At the DFT (PBEsol) level, the point defect v_C^0 (next to 1 Mo and 5 Zr) in triclinic Zr3MoC2N2 in P1, triclinic (32-atom host supercell, chemical potentials taken from the elemental phases) shows a formation energy E_f of 1.30 eV.

According to HSE06 hybrid DFT, the (110) surface of Hf5Mn4Ga in P4/mmm (8.9 Å film) has a net magnetic moment μ of 1.17 Bohr magnetons per atom.

At the r2SCAN+rVV10 level, ZrTiC2 in R-3m shows a DOS within ~0.2 eV of E_F of 0.135 states/eV per atom.

At the BEEF-vdW level, the point defect v_Si^0 (site 3 of 4) in tetragonal W3MoSi8 in P4/mmm, tetragonal (48 atoms/cell) shows a DOS within ~0.4 eV of E_F of 0.244 states/eV per atom.

According to optPBE-vdW, the point defect Al_Zn in rhombohedral ScHf2Rh4Zn in R-3m, rhombohedral (1-in-4 replacement) has a ΔE_sub of -0.60 eV.

At the PBEsol+DMFT level, the point defect v_Ir^0 in rhombohedral TaIrCoAl in R3m, rhombohedral (32 atoms/cell) shows a largest lasting magnetic moment of any d shell in the paramagnetic regime of 1.467 Bohr magnetons and a largest instantaneous d-electron local moment of 1.849 Bohr magnetons.

According to DFT (PBEsol), the trigonal Ti2Ru3Ga(10-10) surface in P-3m1, trigonal (3.7 Å thick film) has a surface energy γ of 2.84 J/m².

At the HSEsol level, monoclinic InSeF in C2/m, monoclinic shows a theoretical band-gap energy of 2.06 eV.

According to HSE06 hybrid DFT, Bi substituting for P (site 1 of 2) in Al5P2As2Sb in R3m (1 in 8) has a theoretical largest spacing between adjacent energy levels near the Fermi level of 0.832 eV and a theoretical E_LUMO − E_HOMO of 0.832 eV.

According to rev-vdW-DF2, the point defect Va_V^0 in hexagonal VNbCSn in P-6m2, hexagonal (32-atom host supercell, chemical potentials taken from the elemental phases) (remark: doubtful: it includes the strain energy of another functional's geometry) has a formation energy E_f of 2.45 eV.

According to DFT (PBEsol), the point defect P_Se in monoclinic TlAuSe in C2/m, monoclinic (1-in-12 replacement) has a ΔE_sub of 1.25 eV.

According to r2SCAN meta-GGA, the tetragonal AgIn4(001) surface in I4/m, tetragonal (4.9 Å thick film) has a ⟨d_NN⟩ of 2.988 Å, a slab thickness between the outermost nuclei of 2.634 Å and a shortest nearest-neighbor distance of 2.988 Å.

According to rSCAN, a sheet of trigonal Ca2In2S5 in P-3m1, trigonal (thickness of 2 layers) has an electron affinity χ of 4.74 eV.

According to r2SCAN+D3(BJ), a sheet of PdNb2S3Se3 in Cm (1 layer) has a DOS within ~0.2 eV of E_F of 0.158 states/eV per atom.

According to rVV10, a sheet of orthorhombic Ge2STe in Pmc21, orthorhombic (thickness of 2 layers) (remark: doubtful) has an IP of 4.49 eV.

At the r2SCAN+D3(BJ)-ATM level, the point defect Pt_i^0 in monoclinic Pt5PdSe12 in C2/m, monoclinic (36 atoms/cell) shows a DOS within ~0.4 eV of E_F of 0.302 states/eV per atom.

At the r2SCAN+D3(BJ) level, the point defect Sn_In (4-fold site) in triclinic In2Te3 in P1, triclinic (1-in-14 replacement) (remark: doubtful) shows an a of 4.237 Å, a c lattice constant of 10.36 Å and a volume change per atom of -2.261 %.

According to DFT (PBEsol), the tetragonal Ca4FeO5(100) surface in I4/m, tetragonal (3.7 Å thick film) has a maximum site-projected spin moment of 3.350 Bohr magnetons.

According to r2SCAN meta-GGA, tetragonal MgCd2ZnS4 in P-42m, tetragonal has a ΔE_f of -1.05 eV per atom.

At the OFR2 level, trigonal Ta4Nb2Si2C7P in P3m1, trigonal (large pair separation) shows a DOS within ~0.4 eV of E_F of 0.422 states/eV per atom.

According to DFT-LDA, the point defect v_S^0 in tetragonal Ba3In2O4S2 in I4/mmm, tetragonal (33 atoms/cell) (remark: doubtful) has a total spin moment m_s of the cell of 0.124 Bohr magnetons and a maximum site-projected spin moment of 0.048 Bohr magnetons.

According to r2SCAN meta-GGA, the point defect Ti_Zr in monoclinic Mg2ZrIr3 in P2/m, monoclinic (1-in-8 replacement) has an a of 4.467 Å, a cell parameter along the b axis of 6.274 Å, a c lattice constant of 7.043 Å, an average bond length at the dopant site (14 nearest neighbors) of 2.885 Å and a volume change per atom of -0.842 %.

According to HSE06 hybrid DFT, tetragonal VMnGa in I4mm, tetragonal has a DOS within ~0.2 eV of E_F of 0.583 states/eV per atom and a ⟨v_F⟩ of 4.063 10⁵ m/s.

According to HISS, the point defect v_Cd^0 in tetragonal ZrCd in P4/nmm, tetragonal (36 atoms/cell) has a DOS within ~0.4 eV of E_F of 0.556 states/eV per atom.